Simulation summary

Formula & Symmetry & System & Method & Remark & Theoretical Eg [eV] & measured \\
\hline
Co3PtSi4 & R3 & -1% uniaxial strain along [0001] & LAK & - & 0.0 & - \\
ScPb2TaS6 & Fm-3m & - & HSE06 & - & 0.8 & - \\
ordered Ge1.5Si1.5N4 & Cc & -1.5% biaxial strain in the (100) plane & HSE06@PBE & - & 5.0 & - \\
ordered Ga0.2Al0.8P0.8As0.2 & R3m & at 2 GPa & HSE06+D3(BJ) & - & 2.0 & - \\
MoAg & P4/mmm & +2.4% biaxial strain in the (001) plane & AM05 & - & 0.0 & - \\
brucite MgH2O2 & P-3m1 & - & GW (G₀W₀@PBE) & - & 7.4 & - \\
Ta4WC5 & C2/m & - & LDA & - & 0.0 & - \\
B1 strontium oxide & - & at 6 GPa & GW (G₀W₀@PBE) & - & 4.9 & SrO (Fm-3m) at ambient pressure: band gap 5.8 eV \\
ZrNb4VN6 & P3m1 & at 12 GPa & LDA & - & 0.0 & - \\
In2TiMoO6 & P4/mmm & on the lattice of Li2TiMoO6 & PBE & - & 0.0 & - \\
Fe2RuNi & P4/mmm & - & PBE & not the ground state & 0.0 & - \\
Sc2Ge2Se5 & P-3m1 & - & HSEsol & - & 1.1 & - \\